Task: estimate the HSE06 on r2SCAN+rVV10 geometries result for a (001) superlattice of perovskite SrTiO3 and LaAlO3 (3 and 1 cation planes in turn, stress-free) (remark: not checked against measurements).
Answer: energy of formation from the perovskites, 0.75 SrTiO₃ + 0.25 LaAlO₃ 30.0 meV per formula unit